Calculated properties

formula & symmetry & functional & remark & E_f [eV atom⁻¹] \\
\hline
SrCuBi & R3m & HSE06 & doubtful: it includes the strain energy of another functional's geometry & -0.6 \\
La2Pt2Ga3Ge3 & C2 & SevenNet-l3i5 (machine-learned potential) & - & -0.8 \\
NbNi2Zn3 & P4/mmm & LDA & doubtful: it includes the strain energy of another functional's geometry & -0.2 \\
ScPdCu2Ni2 & Imm2 & HSE06 & doubtful: it includes the strain energy of another functional's geometry & -0.4 \\
W₂RuNi₂Si₄ & P3m1 & SevenNet-0 (machine-learned potential) & doubtful: it relaxed to a cell whose proportions differ from the given one's by over 8% & -0.2 \\
MgNbOsGa & F4̄3m & MACE-MPA-0 (machine-learned potential) & - & -0.2 \\
MgLa₃Zn₄ & R3̄m & r2SCAN & - & -0.3 \\
Hf₃AuCu₂Zn₃ & P6̄2m & LDA & doubtful: it includes the strain energy of another functional's geometry & -0.3 \\